Simulation summary

At the r²SCAN ΔSCF level, an O atom (of a hydroxyl; neighbours Zn at 1.94 Å (which has 4 O), Zn at 2.05 Å (6 O); H at 0.975 Å; 0.97 Å from the defect) at interstitial H (charge -1; as a hydroxyl; nearest metals Zn at 2.2 Å, Zn at 2.5 Å, Ga at 2.7 Å, Ga at 2.8 Å and Ga at 3.0 Å) in amorphous Ga-Zn oxide (Ga:Zn = 1:1) (remark: a learned potential made the glass; metals trap two of the electrons; without the cell's charged background, about 0.2 eV higher per unit of positive charge) shows a core-electron binding energy shift ΔCEBE of O 1s from the O mean in the defect-free film of 0.50 eV.
According to G0W0@ωB97X-D3(BJ)//ωB97X-D3(BJ), gaseous MoO (name: molybdenum monoxide) (remark: not checked against measurements) has an EB of occupied level 7 (numbered from the HOMO, degenerate levels grouped) of 12.9 eV, an EB of occupied level 8 (numbered from the HOMO, degenerate levels grouped) of 12.9 eV and an EB of occupied level 9 (numbered from the HOMO, degenerate levels grouped) of 27.1 eV.
According to LAK on r²SCAN geometries, an O atom (bonded to 2 Ga; 3.94 Å from the defect) at interstitial H (charge -1; as a hydroxyl; nearest metals Ga at 2.3 Å, Zn at 2.5 Å, Zn at 2.8 Å, Ga at 2.9 Å and In at 2.9 Å) in amorphous In-Ga-Zn oxide (In:Ga:Zn = 2:3:1) (remark: such values missed their lab check; a learned potential made the glass; it may ionize in a larger cell; metals trap two of the electrons, and in HSE06 such forms are almost never as stable as charge +1) has a C_Q(¹⁷O) of 4.99 MHz.
At the r²SCAN with HSE06 band edges level, an iron interstitial defect (Feᵢ) in ordered Hf₀.₅Zr₀.₅O₂ (P2₁, no. 4) (ordered alloy) (remark: a lower state may be missing) shows a zero-phonon line for electron capture in charge state +3 of 3.50 eV, a lattice reorganization energy λ (e⁻ capture, initial q = +3) of 0.84 eV, an average vibrational quantum for electron capture by a centre of charge +3 of 70 meV, a S (Huang–Rhys, lower bound) for e⁻ capture at q = +3 of 12.1, a classical NMP barrier (e⁻ capture, initial charge state +3) of 2.09 eV and a photoluminescence linewidth at 300 K for recombination of a conduction-band electron with the defect in charge state +3 of 0.61 eV.
At the HISS level, interstitial O atom in the vicinity of the a-Al₂O₃/a-InGaZnO₄ interface (a-InGaZnO₄, 1.5 Å from interface 2, neighbours 1 Al + 1 O at q = 0, 1 Al + 2 In at q = -2) (remark: one site in one model; includes a wider rearrangement of the stack; not converged with the cell's size; the same calculation in HSE06 missed its lab check) shows an effective correlation energy U_eff at charge state -1 of -0.55 eV.
According to r²SCAN on r²SCAN+rVV10 geometries, a surface O atom (bonded to 2 Hf, and to Ti of the adsorbate; level with the adsorbate-free surface's top heavy atom) beside reacted TiI4 (split into I3Ti (on Hf and O) and I (on Hf)) on clean (-111)-oriented monoclinic HfO₂ surface (adsorbed at an areal density of 0.76/nm²) (remark: other products may be lower) has a ground-state partial charge on O from Bader analysis of -1.26 e and a Bader atomic charge q(O) in the core-hole final state, hole charge counted of -0.81 e.
According to PW6B95-D3(BJ)//ωB97X-D3(BJ), the product complex of the gas-phase protolysis Ti(N(CH3)2)2Cl2 + CH3OH → Ti(N(CH3)2)(CH3O)Cl2 + HN(CH3)2 (singlet) (remark: not checked against measurements) has a H − H(separated reactants) at 298 K of -112.0 kJ/mol.
According to PBEsol ΔSCF on r²SCAN+rVV10 geometries, a surface Cu atom (bonded to 9 Cu, and to Ta of the adsorbate; 0.1 Å below the adsorbate-free surface's top heavy atom) beside the adsorbed product of the step TaCl5 → TaCl4* + Cl* on pristine Cu(111) (adsorbed at an areal density of 1.14/nm²) (remark: its lab check passed, but had no case like this; the product may have lower forms) has a Cu 2p3/2 binding energy (referenced to the Fermi level, calibrated to one measured line) of 933.22 eV and a binding energy offset of the copper 2p3/2 photoemission peak from the substrate's own peak of 0.41 eV.
At the r2SCAN level, Te on P's site next to a vacancy of P in zinc-blende GaP (F-43m) (charge 0, atom: Te with 4 Ga at 2.63 to 2.99 Å, part of the defect) shows a ground-state q_Bader(Te) of -0.49 e.
According to r2SCAN, a pair made of a hydrogen interstitial defect and a hydrogen interstitial defect (Hᵢ–Hᵢ) in zircon-type ZrSiO₄ (charge 0, C2 symmetry, local vibrational mode: the highest of 2, mainly a stretch of H-H) has a KE(H)/KE(mode) for one of the defect's two H atoms of 0.50, a fractional contribution to the mode's kinetic energy from the defect's other hydrogen atom of 0.50 and an angle between the c axis and the displacement of the other of the two H atoms in the defect of 20 °.
At the PBEsol level, gallium(III) antimonide (GaSb) (F-43m, no. 216) (under (111)[1-10] shear, all other stress components relaxed) (remark: the same calculation in r2SCAN missed its lab check) shows an ideal shear strength (first maximum of the true stress) of 3.72 GPa.
According to r2SCAN, an O atom (bonded to 1 Ga and 2 Zn; 2.51 Å from the defect) at an O vacancy (charge +2; the missing O was bonded to 1 Ga and 3 Zn; nearest metals Zn at 2.0 Å, Zn at 2.4 Å, Zn at 2.6 Å, Ga at 2.6 Å and Zn at 3.0 Å) in amorphous GaZnO_x (Ga/Zn = 1/5) (remark: such values missed their lab check; a learned potential made the glass) has a C_Q(¹⁷O) of 3.36 MHz and an electric-field-gradient (EFG) asymmetry η of 0.39.
At the r2SCAN level, a freestanding 1.09-nm-thick (0001)-oriented thin film of tantalum disilicide (TaSi₂) (P6₂22, no. 180) (5 atomic layers thick, [10-10] transport direction, T = 300 K) (remark: not checked against measurements) shows a ballistic Landauer conductance per unit width at μ − EF = -0.2 eV of 7.07 G₀/nm, a ballistic Landauer conductance per unit width at μ − EF = -0.1 eV of 7.86 G₀/nm, a ballistic Landauer conductance per unit width at μ − EF = +0.1 eV of 8.21 G₀/nm and a ballistic Landauer conductance per unit width at μ − EF = +0.2 eV of 7.51 G₀/nm.
At the HISS level, nickel at the titanium position (Ni_Ti) in rutile titania (net spin moment: 1 μB for charge +1, 0 μB for charge 0) (remark: one charge is never the lowest (negative U); the spin is unsure; the same atoms are lower as another defect; a lower electronic state was found; depends on the cell's size; such values missed their lab check) shows an effective phonon energy at charge +1, +1/0 configuration coordinate of 34 meV, a Franck–Condon relaxation energy in charge state 0 after a vertical transition from charge state +1 of 1.17 eV, a S (q = 0, from the q = +1 geometry) of 30, an effective phonon energy at charge 0, +1/0 configuration coordinate of 34 meV and a photoluminescence linewidth at 0 K for recombination of a conduction-band electron with the defect in charge state +1 of 0.51 eV.
According to G0W0@ωB97X-D3(BJ)//ωB97X-D3(BJ), gaseous Zr(SiH3)(OMe)3 (name: trimethoxo(silyl)zirconium) (remark: not checked against measurements) has an EB of occupied level 1 (numbered from the HOMO, degenerate levels grouped) of 8.5 eV, an EB of occupied level 2 (numbered from the HOMO, degenerate levels grouped) of 10.5 eV, an EB of occupied level 3 (numbered from the HOMO, degenerate levels grouped) of 10.9 eV, an EB of occupied level 4 (numbered from the HOMO, degenerate levels grouped) of 11.4 eV, an EB of occupied level 5 (numbered from the HOMO, degenerate levels grouped) of 11.5 eV and an EB of occupied level 6 (numbered from the HOMO, degenerate levels grouped) of 15.3 eV.
At the harmonic transition-state theory on RPBE//rev-vdW-DF2 level, the reaction Ru(cymene)(tmm)* → Ru(cyclo[C(C(CH3)2)CHCHC(CH3)CHCH])(tmm)* + H* on Ru(0001) precovered with 5.0 O per nm² (1.59 nm² cell, cymene: p-cymene, tmm: trimethylenemethane) (remark: may be too fast, as any rise to the separated fragments isn't counted; the reactant is unbound in this method, so this means little) shows a 200 °C forward rate constant, log10(k/s⁻¹) of 6.1, a 300 °C forward rate constant, log10(k/s⁻¹) of 7.4 and a 400 °C forward rate constant, log10(k/s⁻¹) of 8.3.
At the HISS level, an O-vacancy defect near the Hf₀.₅Zr₀.₅O₂(100) (orthorhombic)/Al₂O₃ (amorphous) interface (1.0 Å into the amorphous Al2O3 from interface 2, at a site bonded to 2 Al + 1 Zr, Fermi level at the VBM of orthorhombic Hf0.5Zr0.5O2, against O2 molecules) (remark: one site in one model; a lower structure may be missing; not checked against measurements) shows a formation energy, charge state +2 of -1.70 eV.
According to RPBE//rev-vdW-DF2, SiH₃N(CH₃)₂(ads) → N(CH₃)₂(ads) + SiH₃(ads) on Si-terminated WSi₂(112) (tetragonal phase) precovered with 12.9×10¹⁴ O atoms/cm² (simulation cell of 1.24 nm² in the surface plane) (remark: the surface itself rearranges; may include a further rebuilding of the surface) has an energy barrier for the surface reaction from the adsorbed initial state of 1.87 eV and an apparent activation energy relative to the gas-phase reactant of 1.73 eV.
According to optB88-vdW//rev-vdW-DF2, the fragmentation of adsorbed SiBr₃N(CH₃)₂ into N(CH₃)₂ and SiBr₃ adspecies on Si-terminated Mo₅Si₃(110) (remark: not checked against measurements) has a surface reaction energy ΔE, each adsorbate in its own cell of -1.35 eV.
According to rev-vdW-DF2, the reaction PtF3* → PtF2* + F* on Pt(111) (remark: this method missed its lab check) has an energy barrier for the surface reaction from the adsorbed initial state of 0.92 eV.
At the HSE06 on r²SCAN geometries level, an O atom (bonded to 3 In and 1 Zn; 3.78 Å from the defect) at interstitial H (charge +1; as a hydroxyl; nearest metals Zn at 2.3 Å, Zn at 2.4 Å, In at 2.5 Å, In at 2.7 Å and Zn at 2.9 Å) in amorphous InZnO_x (In/Zn = 1/5) (remark: such values missed their lab check; a learned potential made the glass) shows a C_Q(¹⁷O) of 2.66 MHz.
According to rev-vdW-DF2, the reaction cyclo[C(O)CCH2CHCHCHCHCH]* → cyclo[C(O)CCH2CHCHCCHCH]* + H* on Rh(100) has a transition-state C–H bond length for the bond being broken of 1.52 Å, a magnitude of the imaginary frequency at the transition state in the rigid-slab approximation of 769 cm⁻¹, a net atomic Bader charges summed over the adsorbate in the transition state of -0.81 e and a ΔE_ZPE‡ for the forward reaction of -0.13 eV.
According to r²SCAN+rVV10, Hf₀.₅Zr₀.₅O₂:S in the polar Pca21 orthorhombic phase, 6.25% anion-site substitution (cell relaxed to zero stress, single Hf₁₆Zr₁₆O₆₀S₄ SQS, all units switched together through Pbcm, oxygen penetrating the cation planes) (remark: not checked against measurements) has a transition-state energy for polarization switching, relative to the initial polar state of 67.3 meV per formula unit, an energy difference between the reversed and initial states at fixed dopant positions of 2.1 meV per formula unit and a c-axis spontaneous polarization, half the polarization change on switching of 53.3 μC cm⁻².
According to PBEsol on HSE06 geometries, a pair made of hafnium at the aluminum position and zirconium at the aluminum position (Hf_Al–Zr_Al) in wurtzite aluminium nitride (charge -1, spin 1/2, about Cs symmetry, nucleus: Al with 4 N at 1.88 to 1.90 Å, 5.41 Å from the atom with the most spin, mean of 2 alike) (remark: the isotropic part lacks core polarization) has an isotropic ²⁷Al HFCC of 7.60 MHz and a b(²⁷Al) = (A∥ − A_iso)/2 of 0.45 MHz.
At the r2SCAN level, a Zn atom (bonded to 4 O; 3.40 Å from the defect) at interstitial H (charge -1; as a hydroxyl; nearest metals Zn at 2.2 Å, Zn at 2.4 Å, Zn at 2.4 Å, Zn at 2.4 Å and Zn at 2.7 Å) in amorphous GaZnO_x (Ga/Zn = 1/2) (remark: not checked against measurements; a learned potential made the glass; metals trap two of the electrons, and in HSE06 such forms are almost never as stable as charge +1; includes a lasting rearrangement of the glass; without the cell's charged background, about 0.2 eV higher per unit of positive charge; with the core hole its sign may differ) shows an initial-state Zn 1s core-level shift (CLS) from the mean Zn binding energy in the defect-free film of -0.51 eV and an initial-state Zn 1s core-level binding energy shift relative to the same atom in the defect-free structure of -0.42 eV.
At the rev-vdW-DF2 on r²SCAN+rVV10 geometries level, one H2O molecule in La₂Si₂O₇ in non-crystalline form (remark: not checked against measurements; a learned potential made the glass; for the intact gas, which may also react with the glass; in some cells what the saddle joins is unconfirmed, or the barrier is only a lower bound for its path, or a lower path may be missing, or counted from a lower form of the glass, or a lower site may be missing, or the energy may include a settling of the glass) shows a diffusion energy barrier ΔE_diff (top of the easiest pathway through the glass, with the lowest-energy site as zero), median value for 5 cells of 1.86 eV.
According to HSE06 on r²SCAN+rVV10 geometries, Sr/Ti co-doped rocksalt AlN with 12.5% Sr and 12.5% Ti on the cation sites (stress-free, Al₃₆Sr₆Ti₆N₄₈ SQS supercell, one configuration) (remark: the same calculation in r2SCAN+rVV10 missed its lab check) has an energy referenced to the wurtzite polymorph of 364.8 meV per formula unit.
According to PBE0-D4//rev-vdW-DF2, the sublimation Ga2(C6H14NO)2(Me)4(s) → Ga2(C6H14NO)2(Me)4(g) (C6H14NO has SMILES CC(C)N([O-])C(C)C) (molecular crystal, P-1, Z = 1 per primitive cell, hypothetical packing taken from the Al analogue) (remark: the same calculation in rev-vdW-DF2 missed its lab check on differences between like compounds) has a ΔE_sub (static, no vibrations) of 110.3 kJ/mol, a heat of sublimation at 298 K of 107.3 kJ/mol and a D4 vdW part of the vibrationless sublimation energy of 129.0 kJ/mol.
According to optB88-vdW//rev-vdW-DF2, Cu(hfac)(cod)* → Cu(cyclo[CCH₂CH₂CHCHCH₂CH₂CH])(hfac)* + H* on θ-CuAl₂(001), Al-terminated, + 3.8 CH₃/nm² (1.83 nm² cell, cod: 1,5-cyclooctadiene, hfac: hexafluoroacetylacetonate) (remark: the same calculation in rev-vdW-DF2 missed its lab check on clean surfaces' barriers; the surface itself rearranges; the search may have missed a lower arrangement of the layer; the barrier may be too low, as DFT didn't follow the whole path) has an apparent activation energy relative to the gas-phase reactant of -2.42 eV.
At the RPBE on r²SCAN geometries level, rhenium hopping between interstitial positions in zirconium mononitride (ZrN) (Fm-3m, no. 225) (remark: not checked against measurements) shows a barrier to long-range 3D migration of 1.15 eV and a dissolution energy of Re at the rate-limiting saddle point (reference: bulk rhenium) of 10.83 eV.
According to PBEsol, a (11-20)-oriented surface of cobalt metal (Co) (P6₃/mmc, no. 194) (slab t = 16.0 Å, (1×1) relaxed, layer spacing at cut d = 1.23 Å, Co site 1.10 Å below top atom) has an outward displacement from the ideal bulk position of 0.04 Å, an in-plane displacement from the bulk position of 0.01 Å, a partial charge from Bader analysis of -0.05 e, a minimum Co-Co distance of 2.365 Å and an atomic magnetic moment of 1.64 Bohr magnetons.
At the r2SCAN level, an O atom (bonded to 3 Ga; 2.94 Å from the defect) at interstitial H (charge -1; as H on metal; nearest metals Ga at 1.9 Å, In at 1.9 Å, Ga at 3.0 Å, Ga at 3.2 Å and Ga at 3.5 Å) in amorphous In-Ga oxide (In:Ga = 1:5) (remark: such values missed their lab check; a learned potential made the glass; usually not the lowest form at this charge) shows a C_Q(¹⁷O) of 6.85 MHz and an electric-field-gradient (EFG) asymmetry η of 0.27.